Calculated properties

## a-InGaZnO₄ (low density, 5.24 g/cc), O atom (bonded to 2 In and 1 Ga; 3.09 Å from the defect) at an O vacancy (charge 0; the missing O was bonded to 2 In and 1 Ga; nearest metals In at 2.4 Å, In at 2.5 Å, Ga at 3.1 Å, Ga at 3.4 Å and In at 3.5 Å)
DFT (r2SCAN) results
remark: not checked against measurements; a learned potential made the glass; with the core hole its sign may differ
O 1s XPS binding energy shift (initial-state approximation) referenced to the mean of all O sites in the defect-free film: -0.12 eV
initial-state O 1s core-level shift (CLS) from the same atom's binding energy in the pristine structure: 0.29 eV